DFT results

[r2SCAN+rVV10] Co₃NiSi₂(010) surface [P2₁/m, #11], 7.3 Å thin film (remark: doubtful: it includes the strain energy of another functional's geometry): γ_surf = 2.89 J/m2
[GFN1-xTB (tight binding)] ordered Ge₀.₃Si₀.₇ [Cm, #8]: calculated largest energy gap near the Fermi level = 0.406 eV, calculated E_LUMO − E_HOMO = 0.406 eV [measured: Ge0.3Si0.7 (alloy, amorphous): optical gap 1.5 eV (film, hydrogenated (a-Si1-xGex:H))]
[GGA-PBEsol] ordered Ta₀.₅Nb₀.₅WC₂ [P3m1, #156], neutral antisite niobium on the tantalum sublattice, 32 atoms per supercell: mean radial shift ⟨Δr⟩ of the defect's first neighbours (negative if inward) = 0.007 Å, maximum atomic displacement in the host lattice = 0.043 Å
[GGA-PBE] GdPd3 [Pm-3m], (111) surface, 9.4 Å film: maximum local spin moment = 7.133 μB